compound & symmetry & method & 300 K resistivity of 8-nm-wide square nanowires calculated with the r²SCAN functional [μΩ·cm] \\
\hline
pyrite-type PdAs$_{2}$ & - & DFT (r2SCAN) & 109.7 \\
ZrIn$_{2}$ & I4$_{1}$/amd & DFT (r2SCAN) & 48.1 \\
CaGaN & P4/nmm & DFT (r2SCAN) & 21.1 \\
Ti3NbN4 & P63/mmc & DFT (r2SCAN) & 56.1 \\
ordered Hf$_{0.5}$Zr$_{1.5}$TlC & P3m1 & DFT (r2SCAN) & 21.1 \\
LiDy2Rh & Fm-3m & DFT (r2SCAN) & 31.1 \\
Dy$_{2}$MgGe$_{2}$ & P4/mbm & DFT (r2SCAN) & 42.3 \\
Ag$_{3}$Sn & Pm$\bar{3}$m & DFT (r2SCAN) & 17.8 \\
CaMgZn4Al4Ge4 & P-3m1 & DFT (r2SCAN) & 29.5 \\
LiCuSi & P6$_{3}$/mmc & DFT (r2SCAN) & 23.5 \\
ordered Hf$_{0.5}$Zr$_{0.5}$N & R$\bar{3}$m & DFT (r2SCAN) & 26.7 \\
LiPd2Cu2 & I4/mmm & DFT (r2SCAN) & 12.5 \\